Calculations on rutile GeO2 (P42/mnm) with Mo on 4.17% of the Ge sites (1.5×10²¹ cm⁻³) (periodic array of neutral dopants, at the undoped r2SCAN lattice, no spin-orbit coupling) with TASK on r²SCAN geometries (remark: not checked against measurements) yield a Mo contribution to the conduction band minimum of 0.6 % and a CB edge exchange splitting (minority spin minus majority spin) of 0.024 eV.

With DFT (r2SCAN), we obtain for molybdenum-doped rutile GeO₂ (P42/mnm), 6.25% Ge-site substitution, 2.2×10²¹ cm⁻³ (periodically doped with neutral impurities, r2SCAN cell parameters from before doping, excluding SOC) (remark: not checked against measurements) a Mo contribution to the conduction band minimum of 0.9 % and a CB edge exchange splitting (minority spin minus majority spin) of 0.024 eV.